Calculations on an O atom (bonded to 1 Ga and 2 Zn; 3.18 Å from the defect) at an O vacancy holding one H (charge +1; as H on metal; the missing O was bonded to 1 Ga and 3 Zn; nearest metals Zn at 1.5 Å, Zn at 2.1 Å, Zn at 2.1 Å, Ga at 2.4 Å and Zn at 3.4 Å) in a-Ga-Zn-O (cation ratio Ga:Zn = 1:5) with LAK on r2SCAN geometries (remark: such values missed their lab check; a learned potential made the glass) yield a ¹⁷O quadrupole coupling constant (C_Q) of 5.27 MHz.
Calculations on the α-quartz SiO2(0001) surface bearing 9.7 geminal silanols per nm², with 0.7 OH per nm² then replaced by F (in-plane supercell area: 1.44 nm2) with r2SCAN+rVV10 yield a ⟨q_Bader⟩, added F, CN_Si = 1 of -0.87 e and a mean F-Si bond distance for added F coordinated to 1 Si of 1.591 Å.
With r²SCAN, we obtain for TiN (remark: not checked against measurements) a total Fermi surface area, summed over both spins of 50.9 Å⁻², a vF (Fermi-surface average) of 7.59 ×10⁵ m/s and a g(EF), electronic density of states per atom at the Fermi level of 0.407 states/(eV atom).
Calculations on dissociative ionization of gas-phase NbOBr by electron impact to give NbBr⁺ + O + 2e⁻ with CCSD(T)//ωB97X-D3(BJ) (remark: not checked against measurements; some of this molecule's thresholds have a large triples correction) yield a reaction threshold energy from thermochemistry at 0 K of 14.75 eV.